Simulation summary

1. dried amorphous SiO2, with strained, exposed Si and 1.4 free OH per nm², reaction GeH4 → GeH3* + H* (with the H going to the surface's O, opening one of the surface's Si-O bonds), 1.45 nm² cell: ωB97M-V//r²SCAN+rVV10 (remark: r2SCAN+rVV10 missed its lab check on barriers; one patch of a glass that a learned potential made; the slab has a lower form) activation barrier (from the adsorbed state) 1.56 eV, transition-state energy (relative to the separated reactants) 1.21 eV